When the gas-phase oxidative addition RhCl(CO)2 + HF → RhHClF(CO)2 is calculated with transition-state theory with Eckart tunneling on PW6B95-D3(BJ)//ωB97X-D3(BJ) (remark: the same calculation in ωB97M-V missed its lab check on rates; may be far slower at low pressure), the log10 of the high-pressure-limit rate constant (cm³ molecule⁻¹ s⁻¹) at 100 °C is -21.9, the log10 of the high-pressure-limit rate constant (cm³ molecule⁻¹ s⁻¹) at 200 °C is -20.0, the log10 of the high-pressure-limit rate constant (cm³ molecule⁻¹ s⁻¹) at 300 °C is -18.8 and the log10 of the high-pressure-limit rate constant (cm³ molecule⁻¹ s⁻¹) at 400 °C is -17.8. When the gas-phase protolysis Al(CH3CH(CH3)O)(CH3)2 + PH3 → Al(CH3)2(PH2) + CH3CH(CH3)OH is calculated with transition-state theory with Eckart tunneling on PBE0-D3(BJ)//ωB97X-D3(BJ) (remark: the same calculation in ωB97M-V missed its lab check on rates), the log10 of the high-pressure-limit rate constant (cm³ molecule⁻¹ s⁻¹) at 100 °C is -22.1, the log10 of the high-pressure-limit rate constant (cm³ molecule⁻¹ s⁻¹) at 200 °C is -20.4, the log10 of the high-pressure-limit rate constant (cm³ molecule⁻¹ s⁻¹) at 300 °C is -19.2 and the log10 of the high-pressure-limit rate constant (cm³ molecule⁻¹ s⁻¹) at 400 °C is -18.3. We ran transition-state theory with Eckart tunneling on r2SCAN-D4//ωB97X-D3(BJ) on the homogeneous gas reaction in which Nb(CH$_3$)$_3$Cl$_2$ and BH$_3$ swap ligands to yield NbH(CH$_3$)$_2$Cl$_2$ and BH$_2$CH$_3$ (remark: not checked against measurements; part of the path wasn't followed, so the barrier may be higher) and found that its log10 of the high-pressure-limit rate constant (cm³ molecule⁻¹ s⁻¹) at 100 °C is -16.4, its log10 of the high-pressure-limit rate constant (cm³ molecule⁻¹ s⁻¹) at 200 °C is -15.6, its log10 of the high-pressure-limit rate constant (cm³ molecule⁻¹ s⁻¹) at 300 °C is -15.0 and its log10 of the high-pressure-limit rate constant (cm³ molecule⁻¹ s⁻¹) at 400 °C is -14.6. We ran transition-state theory with Eckart tunneling on r2SCAN-D4//ωB97X-D3(BJ) on the gas-phase ligand exchange Cu(dmap)2 + Al(CH3)3 → Cu(dmap)(CH3) + Al(dmap)(CH3)2 (dmap: 1-dimethylamino-2-propoxide) (remark: not checked against measurements; overstated, as the saddle lies below the reactants; the pair may be trapped as a complex) and found that its log10 of the high-pressure-limit rate constant (cm³ molecule⁻¹ s⁻¹) at 100 °C is -9.7, its log10 of the high-pressure-limit rate constant (cm³ molecule⁻¹ s⁻¹) at 200 °C is -10.7, its log10 of the high-pressure-limit rate constant (cm³ molecule⁻¹ s⁻¹) at 300 °C is -11.7 and its log10 of the high-pressure-limit rate constant (cm³ molecule⁻¹ s⁻¹) at 400 °C is -12.3.